First-principles data

dissociative electron attachment to gas-phase MoO2HCl yielding MoO2Cl⁻ + H by CCSD(T)//ωB97X-D3(BJ) (remark: not checked against measurements; some of this molecule's thresholds have a large triples correction; a ground state's spin is unsure) → thermochemical reaction threshold ΔE(0 K) 0.57 eV
CH2NH_ad → CHNH_ad + H_ad on PtSi (011) (Si-terminated, axes b < a < c) by r²SCAN+rVV10//rev-vdW-DF2 (remark: not checked against measurements) → ΔE_r (each adsorbed species calculated separately) 0.33 eV
amorphous In-Ga-Zn oxide (In:Ga:Zn = 2:1:3), O atom (bonded to 1 In, 1 Ga and 1 Zn; 2.57 Å from the defect) at interstitial H (charge -1; as H on metal; nearest metals Ga at 1.7 Å, Zn at 2.0 Å, Zn at 2.4 Å, Zn at 2.8 Å and Zn at 3.2 Å) by LAK on r²SCAN geometries (remark: such values missed their lab check; a learned potential made the glass; usually not the lowest form at this charge) → ¹⁷O quadrupole coupling constant (C_Q) 3.54 MHz
SiClN(C(CH3)(NCH(CH3)2))(CH(CH3)2) adsorbed on the (100) surface of CoSi terminated by both Co and Si by rev-vdW-DF2 → net QTAIM charge on the adsorbate -0.16 e, change in work function due to adsorption of one adsorbate per 1.56 nm² -1.09 eV, top harmonic vibrational frequency of the adsorbed species 3091 cm⁻¹
amorphous indium gallium zinc oxide with an atomic ratio of In:Ga:Zn = 5:1:3, O atom (bonded to 2 In and 1 Zn; to 1 In and 2 Zn without the defect; 2.85 Å from the defect) at interstitial H (charge -1; as a hydroxyl; nearest metals Zn at 2.4 Å, In at 2.6 Å, Zn at 2.6 Å, In at 2.7 Å and Zn at 2.9 Å) by HSE06 on r²SCAN geometries (remark: such values missed their lab check; a learned potential made the glass; it may ionize in a larger cell; metals trap two of the electrons, and in HSE06 such forms are almost never as stable as charge +1; includes a lasting rearrangement of the glass) → ¹⁷O quadrupole coupling constant (C_Q) -4.20 MHz
cleavage of hydrogen from surface-bound (CH3)3CNH2, with (CH3)3CNH and H both staying adsorbed, on tetragonal MoSi2(112) terminated by silicon by RPBE//rev-vdW-DF2 (remark: not checked against measurements) → ΔE_r (each adsorbed species calculated separately) -0.40 eV
the aqueous equilibrium [Ti(OH)4(H2O)2] + C6H6O ⇌ [Ti(C6H5O)(OH)3(H2O)] + 2 H2O, ligand, in any protonation state: phenolate by DLPNO-CCSD(T)/CBS//B3LYP-D4 plus ωB97M-V/SMD solvation with no outer waters (remark: not checked against measurements, and ωB97M-V/SMD's mean absolute error on binding constants is 8.1 log units) → decadic logarithm of K_eq at 25 °C 2.8
the gas-phase reaction Rh(Me-amd)(C2H4)2 → Rh(C2H4)2 + Me-amd, Me-amd: N,N'-dimethylacetamidinato by ωB97M-V//PBE0-D3(BJ) (remark: not checked against measurements; unsure, as CCSD(T) disagrees) → ΔH_diss(298 K) of the bond 304.5 kJ/mol, reaction Gibbs free energy at 298 K and 1 bar 249 kJ/mol, reaction Gibbs free energy at 500 K and 1 bar 209 kJ/mol, reaction Gibbs free energy at 700 K and 1 bar 170 kJ/mol
dissociation of adsorbed N2H4 into adsorbed NH2NH and H on CH2CHCH2-precovered Rh(111) (2.0 CH2CHCH2 per nm²), in-plane cell area 1.01 nm² by RPBE//rev-vdW-DF2 (remark: not checked against measurements) → ΔE_r (each adsorbed species calculated separately) -0.14 eV
Ag in place of one Ni atom 0.7 Å below the Ni-terminated δ-Ni2Si(100) surface, axes b < a < c, Ag relaxes off the site by r²SCAN+rVV10 on rescaled rev-vdW-DF2 geometries (remark: the same calculation in rev-vdW-DF2 missed its lab check on pure metals; the clean slab may be magnetic) → substitution energy of Ag for Ni relative to solid Ag and ferromagnetic bulk Ni 0.80 eV
bare monoclinic ZrO2(-111), Cl atom (bonded to Zr of the surface) of reacted Si2Cl6 (split into Cl4Si2 (on O and Zr) and 2 × Cl (on Zr)), coverage 0.75 per nm² by r²SCAN ΔSCF on r²SCAN+rVV10 geometries (remark: not checked against measurements; other products may be lower) → E_B(Cl 2p3/2) − E_B(Cl 2p3/2, Cl bonded to Si in Si2Cl6 gas) -3.45 eV, initial-state contribution to the Cl 2p3/2 core-level shift relative to Cl bonded to Si in gas-phase Si2Cl6 -1.95 eV, electronic relaxation part of the chlorine 2p3/2 XPS shift, referenced to Cl attached to Si in Si2Cl6 vapour -1.50 eV
EtCp + O → cyclo[C(CHCH3)CHCHCHCH] + OH (all species adsorbed on Ru(0001)) by harmonic transition-state theory on rev-vdW-DF2 (remark: this method missed its lab check on barriers) → log10(k_f/s⁻¹) at 200 °C, per site at unit coverages 0.6, log10(k_f/s⁻¹) at 300 °C, per site at unit coverages 2.8, log10(k_f/s⁻¹) at 400 °C, per site at unit coverages 4.3, lg(k_rev/s⁻¹) at 300 °C, site-normalised, unit coverages 3.5
C (Fd-3m), Sn on C's site, charge 0, atom: C with 4 C at 1.54 to 1.57 Å, 3.0 Å from the defect by HSE06 ΔSCF on r²SCAN geometries (remark: such values missed their lab check) → C 1s core-level shift (CLS) referenced to the ideal bulk crystal 0.12 eV
short-circuited NiSi2(111)/Al0.75Sc0.25N(0001)/NiSi2(111) capacitor with a wurtzite film and Si-terminated electrodes, 8 cation planes thick, ordered alloy with zigzag chains of the rarer cation, fluorite-type NiSi2 strained to fit the film, abrupt single-domain model by LDA on r²SCAN+rVV10 geometries (remark: not checked against measurements) → internal electric field along the film normal (positive along the polarization) -0.7 MV/cm
(101) surface of α-cristobalite SiO2 with 4.9 F/nm², surface area of 1.63 nm² per cell by r²SCAN+rVV10 → valence band maximum of the slab's upper half relative to vacuum -9.39 eV, E_LUMO − E_vac for the upper half of the slab -2.32 eV
interstitially incorporated Ti in amorphous Ta50Si20N30, initially placed in the largest voids and relaxed, averaged over sites by DFT-r2SCAN (remark: a learned potential made the glass) → Bader charge of Ti at its equilibrium site 1.43 e, Bader volume of Ti at rest 9.6 Å^3, magnetic moment of Ti at its equilibrium site 0.0 μ_B, nearest-neighbour distance from Ti at its equilibrium position 2.03 Å